DFT results

With PBEsol, we obtain for RuIrCuAl3 (P2/m) a calculated E_gap of 0.00 eV.
With r2SCAN50, we obtain for 2H-BaNiO3 (#194) (biaxial ε_∥ = +1%, (0001) plane) a calculated E_gap of 6.18 eV.